| Compound | Space group | Case | experimental value | Theory | Remark | Result |
|---|---|---|---|---|---|---|
| trihafnium tetranitride | R-3m, rhombohedral | - | Hf3N4 (cubic (c-Hf3N4), I-43d): band gap 1.8 eV; Hf3N4 (cubic Th3P4 type, I-43d): band gap 1.8 eV (nearly direct; spectroscopy combined with theory, soft X-ray spectroscopy) | DFT-HSE06 | - | theoretical minimum direct band gap 2.68 eV; theoretical fundamental gap including spin–orbit effects 2.33 eV |
| LaNbO4 | P21/c | - | - | r2SCAN+rVV10 | - | net magnetic moment μ 0.0 μB/atom |
| Ga6Rh6La4Na (1 0 0) | Im-3m, cubic | - | - | DFT-r2SCAN | - | surface energy 1.3 J m-2 |
| YbLaAsTe | P4/mmm, tetragonal | face: (0 0 1) | - | r2SCAN+rVV10 | - | Wulff-averaged surface energy 0.63 J m-2; proportion of the equilibrium particle surface occupied by the dominant facet type 62 %; Wulff shape flatness 1.23; elongation of the Wulff polyhedron 1; sphericity of the Wulff shape 0.80; 5 nm particle formation energy -1.612 eV atom⁻¹ |
| Au2RuReNb2 (0 0 1) | Pmma, orthorhombic | - | - | DFT-r2SCAN | on (001), next to Au | r2SCAN O2(g) dissociative chemisorption barrier 1.69 eV; E_TS for O2 dissociation in r2SCAN 1.69 eV; r2SCAN energy of O2 fragments coadsorbed on neighboring sites 1.29 eV |
| zinc tin diphosphide | Cm, monoclinic | - | ZnSnP2 (sphalerite, F-43m): electronic permittivity 8.3 | DFT-r2SCAN | - | optical dielectric constant calculated with r2SCAN 10.90 |
| ordered Cd0.25Zn0.75S | I-42m, tetragonal | - | - | r2SCAN+rVV10 | - | ρ 4.39 g/cc; formation energy with respect to competing phases 10 meV per atom; cohesion energy 3.25 eV atom⁻¹ |
| (NH4)3CsSn4F12 | R3 | - | - | DFT-r2SCAN | - | formation energy per atom -1.6 eV atom⁻¹ |
| Pt2Ho3 | R-3, rhombohedral | - | - | DFT-r2SCAN | - | volume 24 Å3/atom |
| Sn3AlNi4TaHf3 | P-42m, tetragonal | neutral vacant nickel site, Ni-rich | - | DFT-r2SCAN | - | formation energy E_f 2.7 eV |
| Ba4Pb2Ga3Ta3O18 | Imm2 | - | - | DFT-r2SCAN | - | G 88 GPa; tensile modulus 223 GPa |
| Zn2Be3Ni | R-3m, rhombohedral | - | - | DFT-r2SCAN | - | G 109 GPa; tensile modulus 260 GPa |